Simulation summary

Within PBEsol, wurtzite AlN with 25% Mg and 25% Ti on the cation sublattice (zero external stress, random alloy modelled by one Al₂₄Mg₁₂Ti₁₂N₄₈ SQS, no domain walls) (remark: not checked against measurements) is found to have an elastic stiffness constant C11 of 283 GPa, an elastic stiffness constant C12 of 135 GPa, an elastic stiffness constant C13 of 123 GPa, an elastic stiffness constant C33 of 188 GPa and an elastic stiffness constant C44 of 88 GPa.

Within r2SCAN, wurtzite Al0.67Sc0.33N with Ga on 16.7% of the cation sites ((0001) film at +2% biaxial strain, one quasi-random Al24Sc16Ga8N48 cell, single domain) (remark: not checked against measurements) is found to have an elastic stiffness constant C11 of 287 GPa, an elastic stiffness constant C12 of 132 GPa, an elastic stiffness constant C13 of 123 GPa, an elastic stiffness constant C33 of 177 GPa and an elastic stiffness constant C44 of 109 GPa.

Within HSE06, wurtzite Al0.75Sc0.25N with Be on 6.25% of the cation sites and compensating vacancies on 2.08% of the N sites (stress-free, one quasi-random Al33Sc12Be3N47 cell, single domain) (remark: not checked against measurements) is found to have an elastic stiffness constant C11 of 298 GPa, an elastic stiffness constant C12 of 129 GPa, an elastic stiffness constant C13 of 120 GPa, an elastic stiffness constant C33 of 241 GPa and an elastic stiffness constant C44 of 96 GPa.

wurtzite GaN with 25% Mg and 25% Ge on the cation sublattice (zero external stress, random alloy modelled by one Ga₂₄Mg₁₂Ge₁₂N₄₈ SQS, no domain walls) was studied in LDA (remark: not checked against measurements), where its elastic stiffness constant C11 equals 312 GPa, its elastic stiffness constant C12 equals 123 GPa, its elastic stiffness constant C13 equals 96 GPa, its elastic stiffness constant C33 equals 331 GPa and its elastic stiffness constant C44 equals 85 GPa.

Within PBEsol, wurtzite AlN with 33.3% Ca and 16.7% Ta on the cation sublattice (zero external stress, random alloy modelled by one Al₂₄Ca₁₆Ta₈N₄₈ SQS, no domain walls) (remark: not checked against measurements) is found to have an elastic stiffness constant C11 of 187 GPa, an elastic stiffness constant C12 of 109 GPa, an elastic stiffness constant C13 of 91 GPa, an elastic stiffness constant C33 of 119 GPa and an elastic stiffness constant C44 of 66 GPa.

wurtzite-structure GaN (stress-free, single domain) was studied in HSE06, where its elastic stiffness constant C11 equals 368 GPa, its elastic stiffness constant C12 equals 134 GPa, its elastic stiffness constant C13 equals 97 GPa, its elastic stiffness constant C33 equals 401 GPa and its elastic stiffness constant C44 equals 100 GPa.

O-doped wurtzite Al₀.₇₅Sc₀.₂₅N with O on 6.25% of anion sites and charge-compensating vacancies on 2.08% of cation sites (zero external stress, random alloy modelled by one Al₃₅Sc₁₂N₄₅O₃ SQS, no domain walls) was studied in r2SCAN+rVV10 (remark: not checked against measurements), where its elastic stiffness constant C11 equals 317 GPa, its elastic stiffness constant C12 equals 145 GPa, its elastic stiffness constant C13 equals 121 GPa, its elastic stiffness constant C33 equals 251 GPa and its elastic stiffness constant C44 equals 101 GPa.

Within r2SCAN, polar orthorhombic (Pca21) ZrO₂ with Ce on 12.5% of the cation sites ((001) thin film under 0% epitaxial strain, equal biaxial, one Zr₂₈Ce₄O₆₄ SQS supercell, single-domain, Cartesian 1 along the longest lattice vector of the polar cell, 3 along +P with fluorite as the zero of polarization) (remark: not checked against measurements) is found to have an elastic stiffness constant C11 of 326 GPa, an elastic stiffness constant C22 of 375 GPa, an elastic stiffness constant C33 of 372 GPa, an elastic stiffness constant C23 of 132 GPa, an elastic stiffness constant C13 of 107 GPa and an elastic stiffness constant C12 of 131 GPa.

Within r2SCAN, Al–Ce co-doped polar o-phase Hf₀.₅Zr₀.₅O₂ (Pca2_1) with Al on 12.5% and Ce on 6.25% of cation sites, compensated by vacancies on 3.12% of O sites (fully relaxed, one Hf₁₃Zr₁₃Al₄Ce₂O₆₂ special quasirandom structure (SQS), single-domain, x_1 along the long axis and x_3 along P, with P referenced to fluorite) (remark: not checked against measurements; the polar phase is strongly distorted) is found to have an elastic stiffness constant C11 of 279 GPa, an elastic stiffness constant C22 of 334 GPa, an elastic stiffness constant C33 of 346 GPa, an elastic stiffness constant C23 of 108 GPa, an elastic stiffness constant C13 of 80 GPa and an elastic stiffness constant C12 of 104 GPa.

Within r2SCAN, La–Al co-doped polar o-phase HfO₂ (Pca2_1) with La on 3.12% and Al on 3.12% of cation sites, compensated by vacancies on 1.56% of O sites (fully relaxed, one Hf₃₀LaAlO₆₃ special quasirandom structure (SQS), single-domain, x_1 along the long axis and x_3 along P, with P referenced to fluorite) (remark: not checked against measurements) is found to have an elastic stiffness constant C11 of 363 GPa, an elastic stiffness constant C22 of 369 GPa, an elastic stiffness constant C33 of 369 GPa, an elastic stiffness constant C23 of 116 GPa, an elastic stiffness constant C13 of 101 GPa and an elastic stiffness constant C12 of 133 GPa.

Within LDA, polar orthorhombic (Pca21) Hf₀.₅Zr₀.₅O₂ with N on 3.12% of the anion sites and compensating vacancies on 1.56% of the O sites ((001) thin film under 0% epitaxial strain, equal biaxial, one Hf₁₆Zr₁₆O₆₁N₂ SQS supercell, single-domain, Cartesian 1 along the longest lattice vector of the polar cell, 3 along +P with fluorite as the zero of polarization) (remark: not checked against measurements) is found to have an elastic stiffness constant C11 of 413 GPa, an elastic stiffness constant C22 of 402 GPa, an elastic stiffness constant C33 of 401 GPa, an elastic stiffness constant C23 of 142 GPa, an elastic stiffness constant C13 of 135 GPa and an elastic stiffness constant C12 of 170 GPa.

La–Sc co-doped polar o-phase HfO₂ (Pca2_1) with La on 3.12% and Sc on 3.12% of cation sites, compensated by vacancies on 1.56% of O sites (fully relaxed, one Hf₃₀LaScO₆₃ special quasirandom structure (SQS), single-domain, x_1 along the long axis and x_3 along P, with P referenced to fluorite) was studied in r2SCAN+rVV10 (remark: not checked against measurements), where its elastic stiffness constant C11 equals 390 GPa, its elastic stiffness constant C22 equals 386 GPa, its elastic stiffness constant C33 equals 386 GPa, its elastic stiffness constant C23 equals 124 GPa, its elastic stiffness constant C13 equals 116 GPa and its elastic stiffness constant C12 equals 148 GPa.

Within LDA, HfO₂:Mg (Pca2₁, 3.12% cation-site substitution, 1.56% of O sites vacant for charge balance) ((111) thin film under +1% epitaxial strain, equal biaxial, one Hf₃₁MgO₆₃ SQS supercell, single-domain, Cartesian 1 along the longest lattice vector of the polar cell, 3 along +P with fluorite as the zero of polarization) (remark: not checked against measurements) is found to have an elastic stiffness constant C11 of 378 GPa, an elastic stiffness constant C22 of 396 GPa, an elastic stiffness constant C33 of 395 GPa, an elastic stiffness constant C23 of 131 GPa, an elastic stiffness constant C13 of 117 GPa and an elastic stiffness constant C12 of 146 GPa.

Within LDA, polar orthorhombic (Pca21) HfO₂ with Ti on 25% of the cation sites (fully relaxed, one Hf₂₄Ti₈O₆₄ special quasirandom structure (SQS), single-domain, x_1 along the long axis and x_3 along P, with P referenced to fluorite) (remark: not checked against measurements) is found to have an elastic stiffness constant C11 of 376 GPa, an elastic stiffness constant C22 of 405 GPa, an elastic stiffness constant C33 of 394 GPa, an elastic stiffness constant C23 of 132 GPa, an elastic stiffness constant C13 of 108 GPa and an elastic stiffness constant C12 of 143 GPa.

B-doped wurtzite GaN with B on 20.8% of cation sites (zero external stress, random alloy modelled by one Ga₃₈B₁₀N₄₈ SQS, no domain walls) was studied in r2SCAN (remark: not checked against measurements), where its elastic stiffness constant C11 equals 416 GPa, its elastic stiffness constant C12 equals 141 GPa, its elastic stiffness constant C13 equals 98 GPa, its elastic stiffness constant C33 equals 414 GPa and its elastic stiffness constant C44 equals 110 GPa.

Within r2SCAN+rVV10, Hf₀.₅Zr₀.₅O₂:Be (Pca2₁, 3.12% cation-site substitution, 1.56% of O sites vacant for charge balance) ((111) thin film under 0% epitaxial strain, equal biaxial, one Zr₁₆Hf₁₅BeO₆₃ SQS supercell, single-domain, Cartesian 1 along the longest lattice vector of the polar cell, 3 along +P with fluorite as the zero of polarization) (remark: not checked against measurements) is found to have an elastic stiffness constant C11 of 365 GPa, an elastic stiffness constant C22 of 385 GPa, an elastic stiffness constant C33 of 374 GPa, an elastic stiffness constant C23 of 123 GPa, an elastic stiffness constant C13 of 108 GPa and an elastic stiffness constant C12 of 140 GPa.

Within HSE06, HfO₂:Gd (Pca2₁, 12.5% cation-site substitution, 3.12% of O sites vacant for charge balance) (fully relaxed, one Hf₂₈Gd₄O₆₂ special quasirandom structure (SQS), single-domain, x_1 along the long axis and x_3 along P, with P referenced to fluorite) (remark: not checked against measurements) is found to have an elastic stiffness constant C11 of 318 GPa, an elastic stiffness constant C22 of 382 GPa, an elastic stiffness constant C33 of 385 GPa, an elastic stiffness constant C23 of 129 GPa, an elastic stiffness constant C13 of 101 GPa and an elastic stiffness constant C12 of 133 GPa.

Within LDA, La/Ta co-substituted Pca2₁ HfO₂ (La on 6.25% of cation sites, Ta on 6.25% of cation sites) (fully relaxed, one Hf₂₈La₂Ta₂O₆₄ special quasirandom structure (SQS), single-domain, x_1 along the long axis and x_3 along P, with P referenced to fluorite) (remark: not checked against measurements) is found to have an elastic stiffness constant C11 of 398 GPa, an elastic stiffness constant C22 of 404 GPa, an elastic stiffness constant C33 of 377 GPa, an elastic stiffness constant C23 of 142 GPa, an elastic stiffness constant C13 of 130 GPa and an elastic stiffness constant C12 of 166 GPa.

polar orthorhombic (Pca21) ZrO₂ with Ce on 6.25% of the cation sites ((111) thin film under +1% epitaxial strain, equal biaxial, one Zr₃₀Ce₂O₆₄ SQS supercell, single-domain, Cartesian 1 along the longest lattice vector of the polar cell, 3 along +P with fluorite as the zero of polarization) was studied in LDA (remark: not checked against measurements), where its elastic stiffness constant C11 equals 364 GPa, its elastic stiffness constant C22 equals 383 GPa, its elastic stiffness constant C33 equals 369 GPa, its elastic stiffness constant C23 equals 131 GPa, its elastic stiffness constant C13 equals 119 GPa and its elastic stiffness constant C12 equals 149 GPa.

Cd-doped wurtzite ZnO with Cd on 25% of cation sites (zero external stress, random alloy modelled by one Zn₃₆Cd₁₂O₄₈ SQS, no domain walls) was studied in HSE06 (remark: not checked against measurements), where its elastic stiffness constant C11 equals 189 GPa, its elastic stiffness constant C12 equals 113 GPa, its elastic stiffness constant C13 equals 100 GPa, its elastic stiffness constant C33 equals 186 GPa and its elastic stiffness constant C44 equals 36 GPa.

Within r2SCAN+rVV10, Lu-doped wurtzite Al₀.₆₇Sc₀.₃₃N with Lu on 4.17% of cation sites (zero external stress, random alloy modelled by one Al₃₀Sc₁₆Lu₂N₄₈ SQS, no domain walls) (remark: not checked against measurements) is found to have an elastic stiffness constant C11 of 302 GPa, an elastic stiffness constant C12 of 152 GPa, an elastic stiffness constant C13 of 135 GPa, an elastic stiffness constant C33 of 194 GPa and an elastic stiffness constant C44 of 103 GPa.

Within LDA, La/Ta co-substituted Pca2₁ Hf₀.₅Zr₀.₅O₂ (La on 6.25% of cation sites, Ta on 6.25% of cation sites) ((001) thin film under -2% epitaxial strain, equal biaxial, one Hf₁₄Zr₁₄La₂Ta₂O₆₄ SQS supercell, single-domain, Cartesian 1 along the longest lattice vector of the polar cell, 3 along +P with fluorite as the zero of polarization) (remark: not checked against measurements) is found to have an elastic stiffness constant C11 of 442 GPa, an elastic stiffness constant C22 of 407 GPa, an elastic stiffness constant C33 of 411 GPa, an elastic stiffness constant C23 of 162 GPa, an elastic stiffness constant C13 of 160 GPa and an elastic stiffness constant C12 of 206 GPa.

Within r2SCAN+rVV10, Y-doped wurtzite Ga₀.₇₅Sc₀.₂₅N with Y on 2.08% of cation sites (zero external stress, random alloy modelled by one Ga₃₅Sc₁₂YN₄₈ SQS, no domain walls) (remark: not checked against measurements) is found to have an elastic stiffness constant C11 of 294 GPa, an elastic stiffness constant C12 of 141 GPa, an elastic stiffness constant C13 of 121 GPa, an elastic stiffness constant C33 of 259 GPa and an elastic stiffness constant C44 of 78 GPa.

the ferroelectric orthorhombic phase of HfO₂ with 12.5% Ce on cation sites, the dopants filling neighbouring cation layers perpendicular to [010] one after another (stress-free Hf₂₈Ce₄O₆₄ cell, monodomain, 1 = long axis, 3 = polarization direction with fluorite as the nonpolar reference) was studied in r2SCAN (remark: not checked against measurements), where its elastic stiffness constant C11 equals 351 GPa, its elastic stiffness constant C22 equals 398 GPa, its elastic stiffness constant C33 equals 390 GPa, its elastic stiffness constant C23 equals 136 GPa, its elastic stiffness constant C13 equals 112 GPa and its elastic stiffness constant C12 equals 140 GPa.